Simulation summary

α-Al2O3 (R-3c), Cl on O's site next to Ge on Al's site, charge -1, spin 1/2, about C1 symmetry, nucleus: O with 4 Al at 1.87 to 1.99 Å, 2.78 Å from the atom with the most spin, mean of 2 alike
functional: DD-PBE0 on HSE06 geometries
a_iso(¹⁷O): -57.9 MHz
¹⁷O anisotropic HFCC A_aniso (A∥ = A_iso + 2A_aniso): -6.10 MHz
quadrupolar coupling constant χ of oxygen-17: 2.49 MHz
spin density integrated over the atom's Voronoi cell: 0.052 electrons